Simulation summary

At the r2SCAN meta-GGA level, AgAlO8SSe (space group C2/m, No. 12) (C2/m order with 100% unlike pairs) (remark: doubtful) shows a hole mass (harmonic mean over directions) of 5.927 m_e.

At the AM05 level, ordered Zr0.5Ti0.5PdSi (space group R3m, No. 160) (+2.4% biaxial strain in the (11-20) plane) shows a hole mass (harmonic mean over directions) of 0.715 m_e.

According to DFT (PBEsol), Sr2ScAuO6 (space group Fm-3m) (remark: doubtful) has a hole mass (harmonic mean over directions) of 2.120 m_e.

At the DFT (PBEsol) level, CaKO4P (space group P21/c, No. 14) (remark: doubtful) shows a hole mass (harmonic mean over directions) of 6.174 m_e.

At the optB88-vdW level, C12H32N2O9 (space group C2, No. 5) (remark: doubtful) shows a hole mass (harmonic mean over directions) of 7.569 m_e.

According to DFT (PBEsol), CsFeF6 (space group R-3) has a hole mass (harmonic mean over directions) of 5.511 m_e, a shear modulus (Hill average) of 6.06 GPa, a Young's modulus (Hill average) of 15.76 GPa, an elastic constant C11 of 24.22 GPa, an elastic constant C12 of 7.80 GPa and an elastic constant C13 of 5.38 GPa.

At the DFT (PBEsol) level, ordered Mg0.2Zn0.8O (space group Immm, No. 71) (+1% biaxial strain in the (001) plane) (remark: doubtful) shows a hole mass (harmonic mean over directions) of 0.883 m_e.

According to SCAN, Tl2AgRhCl6 (space group Fm-3m) (remark: doubtful) has a hole mass (harmonic mean over directions) of 2.140 m_e.

At the GFN1-xTB (tight binding) level, 6H-silicon carbide (+2.25% shear strain between [1-100] and [11-20]) shows a hole mass (harmonic mean over directions) of 1.016 m_e, an energy relative to the unstrained cell of 2.441 meV/atom and a shear stress of 3.076 GPa. As measured, SiC (6H, P63mc) has a hole mass of 1 m_e (p-type, Hall measurements).

At the LDA+U level, Br2CdCl2K2 (space group I4/mmm, No. 139) (remark: doubtful) shows a hole mass (harmonic mean over directions) of 1.458 m_e.

According to DFT (PBEsol), ordered CdAl1.5Ga0.5S4 (space group C2, No. 5) (remark: doubtful) has a hole mass (harmonic mean over directions) of 0.695 m_e.

According to DFT (PBEsol), Ga2Se4Te (space group I4/m, No. 87) (-1% uniaxial strain along [001]) has a hole mass (harmonic mean over directions) of 0.858 m_e, an energy relative to the unstrained cell of 0.716 meV/atom and a uniaxial stress, positive in tension of -0.805 GPa.

According to vdW-DF-C09, Ba2SrSn3O9 (space group Cmmm) (remark: doubtful) has a hole mass (harmonic mean over directions) of 1.004 m_e.

According to GLLB-SC, GeS7Sb4 (space group P-3m1, No. 164) has a hole mass (harmonic mean over directions) of 0.583 m_e.

According to DFT (PBEsol), cesium uranyl bromide (space group C2/m, No. 12) (remark: doubtful) has a hole mass (harmonic mean over directions) of 2.183 m_e.

At the DFT (PBEsol) level, O11P2SrTa2 (space group Cm, No. 8) (remark: doubtful) shows a hole mass (harmonic mean over directions) of 1.714 m_e.

At the DFT (PBEsol) level, wurtzite-stannite copper cadmium germanium sulfide (space group Pmn21, No. 31) (+1.6% uniaxial strain along [001]) shows a hole mass (harmonic mean over directions) of 0.301 m_e, an energy relative to the unstrained cell of 1.741 meV/atom and a uniaxial stress, positive in tension of 1.887 GPa.

According to DFT (PBEsol), palmierite-type barium orthovanadate has a hole mass (harmonic mean over directions) of 2.186 m_e.

According to DFT (PBEsol), NaSe2Yb (space group P63/mmc, No. 194) (remark: 4f levels left out) has a hole mass (harmonic mean over directions) of 0.412 m_e.

According to DFT (PBEsol), AlO6Sn2Ta (space group Fm-3m, No. 225) (on the lattice of ScSn2TaO6) has a hole mass (harmonic mean over directions) of 0.407 m_e and a median energy of the optical transitions of 4.929 eV.

At the r2SCAN meta-GGA level, Cs2TlPO4 (space group Imm2) (remark: doubtful) shows a hole mass (harmonic mean over directions) of 3.031 m_e.

According to DFT (PBEsol), RbIn3I4 (space group Cmmm) (remark: doubtful) has a hole mass (harmonic mean over directions) of 0.234 m_e.

At the WC level, GeHgLi2S2Se2 (space group Fmm2, No. 42) (+2% biaxial strain in the (001) plane, other dimensions held) (remark: doubtful) shows a hole mass (harmonic mean over directions) of 1.073 m_e.

At the r2SCAN meta-GGA level, Pb3Se2Te2Zn (space group Pmm2, No. 25) (remark: doubtful) shows a hole mass (harmonic mean over directions) of 0.281 m_e.